r2SCAN on r2SCAN+rVV10 geometries run on amorphous SiO2 surface with Si-CH3 species at an areal density of 4.1 nm⁻², C atom (in a molecule with no bond to the surface; bonded to 3 H and N; one of 4 alike) of intact adsorbed Hf(NEtMe)4, adsorption density 0.69 nm⁻² (remark: one small patch, and a learned potential made the glass) finished: Bader charge on C in the ground state = 0.42 e, C Bader charge (core-hole state, incl. hole charge) = -0.76 e, Bader electrons gained by the adsorbate upon core-hole creation (overestimates the charge transfer) = 0.04, full span of initial-state C 1s XPS shifts within the set of like atoms (highest − lowest) = 0.28 eV
r2SCAN on r2SCAN+rVV10 geometries run on hydroxylated monoclinic HfO2(-111) surface (2.3 terminal OH/nm², 2.3 bridging OH/nm²), C atom (bonded to 3 H and O; one of 4 alike) of intact adsorbed Hf(OMe)4, adsorption density 0.76 nm⁻² (remark: a bond of the surface opens) finished: Bader charge on C in the ground state = 0.48 e, C Bader charge (core-hole state, incl. hole charge) = -0.59 e, Bader electrons gained by the adsorbate upon core-hole creation (overestimates the charge transfer) = 0.17, full span of initial-state C 1s XPS shifts within the set of like atoms (highest − lowest) = 0.75 eV
r2SCAN on r2SCAN+rVV10 geometries run on Ru(0001)-(2×2) with 0.25 ML of O in hcp sites, C atom (in C5CrO5; bonded to O and Cr, and to 3 Ru of the surface; one of 2 alike) of reacted Cr(CO)6 (split into C5CrO5 (on Ru) and CO (on Ru)), adsorption density 0.99 nm⁻² (remark: other products may be lower) finished: Bader charge on C in the ground state = 0.48 e, C Bader charge (core-hole state, incl. hole charge) = -0.19 e, Bader electrons gained by the adsorbate upon core-hole creation (overestimates the charge transfer) = 1.07
DFT (r2SCAN) run on 4H-SiC [P63mc], O on C's site next to a vacancy of C, 4H polytype, charge +2, on the C site with 4 Si at 1.89 Å and the C site with 4 Si at 1.88 to 1.90 Å, atom: C with 4 Si at 1.85 to 1.92 Å, 3.0 Å from the defect (remark: the vacancy's electrons may be shared out unevenly) finished: ground-state Bader charge of C = -2.72 e, Bader charge difference Δq of C (defective minus pristine crystal) = 0.01 e
r2SCAN on r2SCAN+rVV10 geometries run on 0.5 ML O(3-fold hollow)/Mo(110)-(2×1), C atom (bonded to 2 H and 2 C; C-C 1.52 to 1.53 Å) of intact adsorbed HexSH, adsorption density 0.89 nm⁻² (remark: at best metastable, as a reacted form is lower) finished: Bader charge on C in the ground state = 0.04 e